formula, case, theory, remark, computed Eg [eV]
monolayer Ga2Se2Te in the α-In2Se3 structure with atomic sequence Se–Ga–Se–Ga–Te from bottom to top, "polar initial geometry, 4-coordinated metal lower and 6-coordinated metal upper, then relaxed", DFT-r2SCAN, not checked against measurements; another form is lower than the polar one, 0.3